PBEsol gives a 2D form of InSbSe3 a CBM depth below vacuum of 4.9 eV.
r2SCAN predicts that neutral V_Zn (next to 4 Zn and 4 Zr) in cubic ZrAuZn2 in F-43m, cubic (32-atom supercell) has an average DOS within approximately ±0.4 eV of the Fermi level of 0.284 states/eV per atom.
HISS predicts that a trigonal SrVZnF6(11-20) slab in P312, trigonal (thickness t = 8.1 Å) has a largest atomic spin magnetic moment of 2.458 μB.
optPBE-vdW gives a sheet of HoSI in Pmmn (1 layer) (remark: doubtful: the cells may be in different spin or electronic states, so their differences needn't come from the stated change) a cleaving energy of 0.1 J m⁻².
HSE06 predicts that an orthorhombic BiF3(100) slab (thickness t = 13.0 Å) has a surface energy per unit area of 0.4 J m⁻².
r²SCAN-L gives tetragonal Sc3Cu2Al in P4/mmm, tetragonal an average DOS within approximately ±0.4 eV of the Fermi level of 0.711 states/eV per atom.
PBEsol gives the (100) surface of Sc4TiN4 in I4/m (3.5 Å film) a surface energy per unit area of 2.0 J m⁻².
PBEsol predicts that Pt_Ir in hexagonal CaIrO3 in P6_322, hexagonal (1/6 substitution) has an average DOS within approximately ±0.4 eV of the Fermi level of 0.364 states/eV per atom.
MACE-MPA-0 (machine-learned potential) gives tetragonal Mg3HfNi4 in P4/mmm, tetragonal an elastic tensor component C44 of 55.80 GPa, a ν (Hill average) of 0.295, a longitudinal acoustic velocity (polycrystalline average) of 4.571 km/s, a speed of sound (shear waves, polycrystal) of 2.466 km/s and a ΘD (elastic) of 333.4 K.
HSE06 predicts that a neutral Al vacancy (next to 4 P) in Al3B2P3As2 in R3m (70-atom cell) has a calculated energy of the lowest unoccupied state relative to the highest occupied state of 0.000 eV.
PBEsol predicts that monoclinic Fe5O8 in C2/m, monoclinic (remark: without LO-TO splitting) has a top zone-centre optical mode of 659 1/cm.
r2SCAN gives neutral V_Rh in tetragonal Nb2Ir9Rh in P4/mmm, tetragonal (48-atom supercell) a mean radial displacement of the defect's first coordination shell (positive outward) of -0.016 angstrom and a largest atomic shift in the host crystal of 0.043 angstrom.